HSE06 predicts that CsSbTeO6 (space group P312, trigonal) has a heat of formation of -1.36 eV/atom. RPBE gives SrRh4Sb2 (space group P42/mnm, tetragonal) (remark: −0.03 eV on another face) a RPBE adsorption energy difference E_ads(N) − E_ads(O) of 0.172 eV. r²SCAN gives MgZr2Ga2(111) (space group P4/mbm, tetragonal) a vacuum work function of 4.10 eV. r²SCAN predicts that Co3Pd4 (space group C2/m, monoclinic) (remark: 63% if the elements aren't told apart) has a relative area of the most exposed facet family in the Wulff construction of 36 %.